DFT results

Task: estimate the GGA-PBEsol result for B2 InSb.
Answer: ρ 7.564 g cm⁻³, average distance from each atom to its closest neighbor 3.231 angstrom, unit-cell edge length a 3.731 angstrom and average distance from the Sb site to its 8 nearest neighbors 3.231 angstrom
When InSb (F-43m) is measured, the density is 5.775 g/cm³ (298 K).

Task: estimate the GGA-PBEsol result for CaGe2 (calcium germanide) (space group P-3m1).
Answer: ρ 4.553 g cm⁻³, average distance from each atom to its closest neighbor 2.689 angstrom, unit-cell edge length a 4.006 angstrom, c lattice constant 4.863 angstrom and average distance from the Ca site to its 6 nearest neighbors 3.004 angstrom

Task: estimate the GGA-PBEsol result for B2 CuPd (space group Pm-3m) (+1.5% biaxial strain in the (110) plane).
Answer: ρ 10.69 g cm⁻³, average distance from each atom to its closest neighbor 2.555 angstrom, minimum first-shell coordination distance d_min of Cu 2.555 angstrom, maximum first-shell bond length around copper 2.603 angstrom and strain component in the direction normal to (110) -1.309 %

Q: What does GGA-PBEsol give for c-BN (-1.2% uniaxial strain along [110])?
A: The ρ is 3.553 g cm⁻³, the average distance from each atom to its closest neighbor is 1.551 angstrom, the minimum first-shell coordination distance d_min of B is 1.551 angstrom, the maximum first-shell bond length around boron is 1.561 angstrom and the avg. transverse strain εT is 0.133 %.
In experiments on unstrained BN (cubic, zincblende, F-43m), the density is 3.48 g/cm³ (theoretical density).